Computed values

Task: estimate the HSE06 result for half-Heusler LiMgSb.
Answer: theoretical minimum direct energy gap 2.47 eV and theoretical band gap with SOC 1.45 eV